Simulation summary

Formula  Symmetry  System  Method  Remark  Result
indium gallium zinc oxide InGaZnO4  P2/m  (F_O–Li_Zn) defect complex, Ga and Zn ordered in rows, charge +1, spin 1/2, on the O site with 3 In and 1 Zn at a mean 2.12 Å, about Cs symmetry, nucleus: O with 1 Ga at 1.93 Å and 3 In at 2.20 to 2.29 Å, 2.73 Å from the atom with the most spin, mean of 2 alike  r2SCAN on HSE06 geometries  in a test radical the isotropic part was over 25% off the all-electron value  isotropic ¹⁷O hyperfine coupling a -2.97 MHz; axial ¹⁷O hyperfine coupling b (A∥ = a + 2b) -7.87 MHz
zircon-type HfO4Si  -  P_Si, charge -2, spin 1/2, about C1 symmetry, nucleus: O with 2 Hf at 1.93 to 2.01 Å, 2.62 Å from the atom with the most spin  DD-PBE0 on HSE06 geometries  this charge is never the stable one  isotropic ¹⁷O hyperfine coupling a -31.5 MHz; axial ¹⁷O hyperfine coupling b (A∥ = a + 2b) -3.11 MHz; quadrupole coupling eQVzz/h of ¹⁷O 1.38 MHz; net spin on the atom (in its Voronoi cell) 0.033 electrons
hafnium oxide HfO2  Pca21  (V_O–V_O) defect complex, charge +1, spin 1/2, on the O site with 3 Hf at a mean 2.10 Å and the O site with 4 Hf at a mean 2.18 Å, about C1 symmetry, nucleus: O with 4 Hf at 2.12 to 2.29 Å, 2.12 Å from the atom with the most spin  DD-PBE0 on HSE06 geometries  the electron may be partly the host's own  isotropic ¹⁷O hyperfine coupling a -9.91 MHz; axial ¹⁷O hyperfine coupling b (A∥ = a + 2b) -1.75 MHz; quadrupole coupling eQVzz/h of ¹⁷O -1.17 MHz; net spin on the atom (in its Voronoi cell) 0.011 electrons
α-Al2O3  R-3c  interstitial O, charge +1, spin 1/2, about C1 symmetry, nucleus: O with 4 Al at 1.85 to 2.06 Å, 2.2 Å from the atom with the most spin  DD-PBE0 on HSE06 geometries  -  isotropic ¹⁷O hyperfine coupling a -30.8 MHz; axial ¹⁷O hyperfine coupling b (A∥ = a + 2b) -22.4 MHz; quadrupole coupling eQVzz/h of ¹⁷O 1.47 MHz; net spin on the atom (in its Voronoi cell) 0.125 electrons
wurtzite ZnO  P63mc  Cu on Zn's site next to F on O's site, charge +1, spin 1/2, about Cs symmetry, nucleus: O with 1 Cu at 1.87 Å and 3 Zn at 1.97 to 2.01 Å, 1.87 Å from the atom with the most spin, mean of 2 alike  PBEsol on HSE06 geometries  -  isotropic ¹⁷O hyperfine coupling a -8.40 MHz; axial ¹⁷O hyperfine coupling b (A∥ = a + 2b) -15.6 MHz; quadrupole coupling eQVzz/h of ¹⁷O -1.55 MHz; net spin on the atom (in its Voronoi cell) 0.094 electrons
quartz (O2Si)  P3221  (Mg_Si–N_O) defect complex, charge +1, spin 1, about C1 symmetry, nucleus: O with 2 Si at 1.59 to 1.63 Å, 2.79 Å from the atom with the most spin  DD-PBE0 on HSE06 geometries  -  isotropic ¹⁷O hyperfine coupling a -7.66 MHz; axial ¹⁷O hyperfine coupling b (A∥ = a + 2b) -1.87 MHz; quadrupole coupling eQVzz/h of ¹⁷O -5.84 MHz; net spin on the atom (in its Voronoi cell) 0.020 electrons
monoclinic O2Zr  P21/c  Cu_Zr, charge +1, spin 1, about C1 symmetry, nucleus: O with 1 Cu at 1.84 Å and 2 Zr at 2.36 to 2.44 Å, with the most spin  PBEsol on HSE06 geometries  a lower, rearranged state exists  isotropic ¹⁷O hyperfine coupling a -12.8 MHz; axial ¹⁷O hyperfine coupling b (A∥ = a + 2b) -32.9 MHz; quadrupole coupling eQVzz/h of ¹⁷O -3.93 MHz; net spin on the atom (in its Voronoi cell) 0.563 electrons